First-principles data

[PBEsol] hydroxylated α-cristobalite SiO2(101) (single silanols, 4.9 OH/nm²), band of the torsion of OH bonded to Hf (the higher in wavenumber of 2 such; one mode per cell) at the reacting site after the step O-Hf(C5H5)(NMe2)(OH)* + H2O → O-Hf(C5H5)(OH)2* + HNMe2 (earlier: HfCp(NMe2)3 binds at O-H and loses NMe2 as HNMe2, then H2O replaces the grafted group's NMe2 with OH, releasing HNMe2), 1.6 nm² supercell (remark: not checked against measurements; the product may have lower forms; less sure, as it couples to atoms that were held): IIR per cell (E ⊥ surface) = 33 km/mol